* anti-ThCr2Si2-type La2BiO2(101) on tetragonal AgYTe2(101): r2SCAN+rVV10 shortest distance across 2.06 Å, interface dipole -2.19 eV
* CoGa/O-terminated diamond(100) interface: r2SCAN with HSE06 band edges (remark: this method failed its lab check) electron barrier 3.55 eV, hole barrier 1.75 eV
* ZrSi2-type hafnium digermanide (001) on hexagonal titanium monoselenide (10-10): r2SCAN+rVV10 work of separation 1.18 J/m², shortest distance across 2.48 Å, contact potential 0.41 eV
* Pb0.5Sr0.5HfO3/PbTi0.25Hf0.75O3 heterojunction on a (001) PbTi0.25Hf0.75O3 substrate: a dielectric-dependent hybrid + SOC hole barrier from the first layer into the second 0.032 eV, calculated first layer's gap 4.199 eV, calculated second layer's gap 3.374 eV
* YZn/germanium(110) interface: r2SCAN with HSE06 band edges (remark: this method failed its lab check) electron barrier 0.62 eV, hole barrier 0.03 eV
* LaAl0.25Sc0.75O3/La0.5Y0.5Al0.25Lu0.75O3 on Ba0.5Ca0.5SnO3(001): a dielectric-dependent hybrid + SOC (remark: this method failed a lab check: barrier for electrons) electron barrier from the first layer into the second 0.735 eV
* TiAl(101) on BaF2(110) (fluorite structure): r2SCAN+rVV10 spacing 2.11 Å
* Pca21 ZrO2(110) on Fm-3m Ag(110): r2SCAN+rVV10 (remark: an idealized interface; this method failed its lab check) inverse interface capacitance with relaxed ions 1.2 m²/F, added equivalent oxide thickness with relaxed ions 0.4 Å
* P4/nmm LaOF(001) on Pnma SrSnO3(010): r2SCAN+rVV10 work of separation 2.10 J/m², shortest distance across 2.02 Å, interface dipole 1.47 eV
* hexagonal SrAs(10-10) on trigonal tellurium(10-10): r2SCAN+rVV10 work of separation 0.98 J/m², shortest distance across 2.68 Å, interface dipole -1.90 eV
* tetragonal copper gallium telluride (103) contacted by rhombohedral diyttrium carbide (0001): r2SCAN+rVV10 with HSE06 band edges (remark: this method failed a lab check: a barrier's change between two metals on one substrate) electron barrier 0.59 eV, hole barrier 0.61 eV
* Na0.5K0.5NbO3/lead titanate heterojunction on a (001) SrTiO3 substrate: a dielectric-dependent hybrid + SOC (remark: this method failed a lab check: barrier for electrons) electron barrier from the first layer into the second 0.416 eV
* Sb2Te2Se/molybdenum disulfide van der Waals heterostructure: r2SCAN+rVV10 with HSE06 band edges electron barrier from the lower sheet into the upper -0.331 eV
* a-Y0.9Hf0.1O1.55 in contact with indium arsenide: r2SCAN with hybrid band edges (remark: a learned potential made the glass; this method failed its lab check) electron barrier 3.227 eV, hole barrier 2.283 eV
* Cr3Ge/indium arsenide (110) interface: r2SCAN with HSE06 band edges (remark: this method failed its lab check) electron barrier -0.30 eV, hole barrier 0.55 eV
* monoclinic niobium diantimonide (001) on orthorhombic Gd3NbO7(100): r2SCAN+rVV10 shortest distance across 2.02 Å, interface dipole 0.99 eV